WC run on AsTaTe [#129] (remark: doubtful: it includes the strain energy of another functional's geometry) finished: ΔE_f = -0.12 eV per atom
HSE06 run on AuCu7 [#225] (remark: doubtful: it includes the strain energy of another functional's geometry) finished: ΔE_f = -0.01 eV per atom
PBEsol run on Cd4S2Sn3Te5 [#8] finished: ΔE_f = -0.31 eV per atom
LDA run on CoFe2Ni2Pt [#99] finished: ΔE_f = 0.01 eV per atom
vdW-DF2 run on Pt2Si2Zn [#12] finished: ΔE_f = -0.36 eV per atom
PBEsol run on Mg3Cd3Se5Te [P3m1] finished: ΔE_f = -0.84 eV per atom
OFR2 run on Ag2Au6InSb [#5] (remark: doubtful: it includes the strain energy of another functional's geometry) finished: ΔE_f = -0.05 eV per atom
BLYP run on scandium orthoniobate (ScNbO4) [#115] (remark: doubtful: it includes the strain energy of another functional's geometry) finished: ΔE_f = -3.09 eV per atom
LDA run on AgBr5ClCs2Ge [#107] finished: ΔE_f = -1.46 eV per atom
PBEsol run on Ga4SSe5 [C2/m] finished: ΔE_f = -0.39 eV per atom
PET-OMAD-S (machine-learned potential) run on Al3As4Bi3In4 [#160] finished: ΔE_f = -0.07 eV per atom
PBEsol run on orthorhombic AIS finished: ΔE_f = -0.43 eV per atom
BLYP run on CaCu2O6Zn3 [#157] (remark: doubtful: it includes the strain energy of another functional's geometry) finished: ΔE_f = -1.47 eV per atom
r2SCAN+SOC run on Hg9Mg2PbS6Te6 [#8] (remark: doubtful: it includes the strain energy of another functional's geometry) finished: ΔE_f = -0.34 eV per atom
PET-OMat-S (machine-learned potential) run on Y2Hf3ScRh6 [I4mm] finished: ΔE_f = -0.90 eV per atom
RPA@r2SCAN run on VW [#65] finished: ΔE_f = -0.05 eV per atom
HSE06 run on Zn3InBiSe6 [R3] finished: ΔE_f = -0.64 eV per atom
PBEsol run on Ni2Ru7 [#71] finished: ΔE_f = 0.12 eV per atom
r2SCAN run on BAl6P6Sb [R3m] finished: ΔE_f = -0.45 eV per atom
RPA@r2SCAN run on disodium oxide (Na2O) [#194] finished: ΔE_f = -1.26 eV per atom; vs observed: Na2O (C1 (antifluorite), Fm-3m): formation enthalpy -418 kJ/mol (298 K)
PET-OMat-S (machine-learned potential) run on BaHfP2 [R-3m] finished: ΔE_f = -1.12 eV per atom
r2SCAN run on AuC2HgSc4 [#187] finished: ΔE_f = -0.69 eV per atom
SevenNet-l3i5 (machine-learned potential) run on BaO6Ti2Tl [#8] finished: ΔE_f = -2.49 eV per atom
r2SCAN run on As6B4BiGa4Sb [#6] finished: ΔE_f = 0.01 eV per atom
PBEsol run on Ag2AlSc4Zn [#166] finished: ΔE_f = -0.35 eV per atom
r2SCAN+SOC run on GeSi5V3 [#5] finished: ΔE_f = -0.39 eV per atom
HSE06 run on AgAu2CaIn3Y2 [#46] (remark: doubtful: it includes the strain energy of another functional's geometry) finished: ΔE_f = -0.71 eV per atom
PBEsol run on CuTiZr [#65] finished: ΔE_f = -0.09 eV per atom
r2SCAN run on Mg3CdO4 [Pmmm] finished: ΔE_f = -2.50 eV per atom
r2SCAN run on Ga4Ge2La2Rh [#139] finished: ΔE_f = -0.73 eV per atom
r2SCAN run on AsLuO3 [#160] finished: ΔE_f = -2.57 eV per atom
PBEsol run on Cd6ZnS2Se5 [R3m] finished: ΔE_f = -0.58 eV per atom